Calculated properties

At the r²SCAN level, hexagonal Mg₃Ni₂IrIn₃ [P6̄2m, no. 189] shows an Ir-site Vzz of 4.68 ×10²¹ V/m², an EFG asymmetry (Ir) of 0.00, a size of the Ir NMR quadrupolar coupling CQ of 92.4 MHz and a highest zero-field quadrupole resonance frequency of the Ir nuclei of 46.2 MHz.
At the r2SCAN+SOC level, MnTe2 [Pnnm] shows a m_orb(Mn) for M ∥ b of 0.026 Bohr magnetons and an orbital moment of Mn for a-axis magnetisation of 0.043 Bohr magnetons.